Computed values

PdNi3Ge2 (P3m1, no. 156) by optPBE-vdW -> density of electronic states g(E) within roughly 0.4 eV on either side of the Fermi level 0.526 states/eV per atom
Nb3Co8Zn (P3m1, no. 156) by PBEsol -> density of electronic states g(E) within roughly 0.4 eV on either side of the Fermi level 1.266 states/eV per atom, spin polarization around the Fermi energy -7.87 %, largest local magnetic moment (spin contribution) 0.529 μB
HfTiAg10 (I4/mmm, no. 139) by r2SCAN+rVV10 -> density of electronic states g(E) within roughly 0.4 eV on either side of the Fermi level 0.540 states/eV per atom
Fe5Pd6Ge (Immm, no. 71) by SOGGA11 -> density of electronic states g(E) within roughly 0.4 eV on either side of the Fermi level 0.865 states/eV per atom, spin polarization around the Fermi energy -61.40 %, largest local magnetic moment (spin contribution) 2.942 μB